First-principles data

According to PBE0-D3(BJ)//ωB97X-D3(BJ), the gas-phase dissociative ionization e⁻ + In(SiMe3)Cl2 → InCl2 + SiMe3⁺ + 2 e⁻ (remark: not checked against measurements) has a thermochemical threshold E_th(0 K) of 8.99 eV.
According to B2GP-PLYP-D3(BJ)//ωB97X-D3(BJ), the electron-attachment-induced cleavage of vapor-phase AsOBr2 into neutral AsOBr and the atomic bromine anion (remark: not checked against measurements) has a thermochemical threshold E_th(0 K) of -2.58 eV.
At the r²SCAN-D4//ωB97X-D3(BJ) level, the gas-phase dissociative ionization e⁻ + Sn(allyl)Cl3 → SnCl3⁺ + allyl + 2 e⁻ (remark: not checked against measurements) shows a thermochemical threshold E_th(0 K) of 10.67 eV.
According to CCSD(T)//ωB97X-D3(BJ), the gas-phase dissociative electron attachment e⁻ + Nb(OEt) → Nb + OEt⁻ (remark: not checked against measurements) has a thermochemical threshold E_th(0 K) of 2.67 eV.
At the ωB97M-V//ωB97X-D3(BJ) level, the gas-phase dipolar dissociation e⁻ + AsBr → As⁺ + Br⁻ + e⁻ (remark: not checked against measurements; an atom's spin-orbit lowering may be too small) shows a thermochemical threshold E_th(0 K) of 8.95 eV.
At the PBE0-D3(BJ)//ωB97X-D3(BJ) level, dissociative electron attachment to gas-phase COBr2 yielding CBr2⁻ + O (remark: not checked against measurements) shows a thermochemical threshold E_th(0 K) of 5.31 eV.
At the r²SCAN-D4//ωB97X-D3(BJ) level, the gas-phase dissociative electron attachment e⁻ + Bi(OMe)3 → Bi(OMe)2 + OCH3⁻ (remark: not checked against measurements) shows a thermochemical threshold E_th(0 K) of 1.22 eV.
According to ωB97M-V//ωB97X-D3(BJ), the reaction TeO2Br(g) + e⁻ → TeO2⁺(g) + Br(g) + 2e⁻ (remark: not checked against measurements) has a thermochemical threshold E_th(0 K) of 11.38 eV.
According to ωB97M-V//ωB97X-D3(BJ), the gas-phase reaction e + HfCl(NH3) → Hf(NH3) + Cl⁺ + 2e (remark: not checked against measurements) has a thermochemical threshold E_th(0 K) of 18.61 eV.
At the r²SCAN-D4//ωB97X-D3(BJ) level, the gas-phase dissociative ionization e⁻ + GaH(NEtMe) → GaH⁺ + NEtMe + 2 e⁻ (remark: not checked against measurements) shows a thermochemical threshold E_th(0 K) of 10.02 eV.
According to CCSD(T)//ωB97X-D3(BJ), the gas-phase dissociative ionization e⁻ + nPrOH → CH3CH2CH2O + H⁺ + 2 e⁻ (parent molecule: 1-propanol) has a thermochemical threshold E_th(0 K) of 18.04 eV.
According to B2GP-PLYP-D3(BJ)//ωB97X-D3(BJ), the reaction ZrCl4(CO)(g) + e⁻ → ZrCl3(CO)⁺(g) + Cl(g) + 2e⁻ (remark: not checked against measurements) has a thermochemical threshold E_th(0 K) of 11.72 eV.